{"formula": "AgCuGaPt", "sg": "Pmmm", "xc": "DFT-PBEsol", "density of states within about 0.2 eV of the Fermi level [states/eV per atom]": 0.396, "mean Fermi velocity [10⁵ m/s]": 6.758}
{"formula": "Bi2K", "sg": "Fd-3m", "xc": "DFT-r2SCAN", "remark": "doubtful: the k-mesh, or the interpolation on it, may be too coarse", "density of states within about 0.2 eV of the Fermi level [states/eV per atom]": 0.629}
{"formula": "Cd2Cu2N", "sg": "P4/mmm", "case": "at 6 GPa", "xc": "PBEsol+D3(BJ)", "density of states within about 0.2 eV of the Fermi level [states/eV per atom]": 0.353}
{"formula": "AlGeNTi", "sg": "P-6m2", "case": "at 3 GPa", "xc": "DFT-r2SCAN", "remark": "doubtful", "density of states within about 0.2 eV of the Fermi level [states/eV per atom]": 0.283}
{"formula": "ClCrP", "sg": "P-6m2", "xc": "DFT (LDA)", "density of states within about 0.2 eV of the Fermi level [states/eV per atom]": 0.776, "spin polarisation near the Fermi level [%]": 56.00, "largest spin moment on one atom [μB]": 3.231}
{"formula": "Zr2NbV2Re", "sg": "C2/m", "case": "+3% biaxial strain in the (010) plane", "xc": "optB86b-vdW", "density of states within about 0.2 eV of the Fermi level [states/eV per atom]": 1.150}
{"formula": "AlCoFe2", "sg": "P4/mmm", "xc": "DFT (LDA)", "density of states within about 0.2 eV of the Fermi level [states/eV per atom]": 0.989, "mean Fermi velocity [10⁵ m/s]": 2.310, "spin polarisation near the Fermi level [%]": -48.76, "largest spin moment on one atom [μB]": 1.847}
{"formula": "LuMn2Si2", "sg": "I4/mmm", "xc": "DFT-r2SCAN", "density of states within about 0.2 eV of the Fermi level [states/eV per atom]": 0.535, "spin polarisation near the Fermi level [%]": -28.48, "largest spin moment on one atom [μB]": 2.425}